DFT results

gaseous SiCl3(OCH2CF3)⁻, doublet, anion of: trichloro(2,2,2-trifluoroethoxy)silane / ωB97X-D3(BJ) / largest chlorine–silicon–oxygen bond angle: 103 °
gaseous SiCl3(OCH2CF3)⁺, doublet, cation of: trichloro(2,2,2-trifluoroethoxy)silane / ωB97X-D3(BJ) / largest chlorine–silicon–oxygen bond angle: 106 °
gaseous SiCl3(OiPr)⁺, doublet, cation of: trichloro(isopropoxy)silane / ωB97X-D3(BJ) / largest chlorine–silicon–oxygen bond angle: 107 °